## ordered In₀.₂₅Al₀.₇₅Sb in Pmm2, -1.6% [100] uniaxial strain
r2SCAN results
lowest optical-branch frequency at the BZ center (negative for an imaginary mode): 47.56 cm⁻¹
average ε_∞: 11.06
orientationally averaged refractive index in the long-wavelength limit: 3.325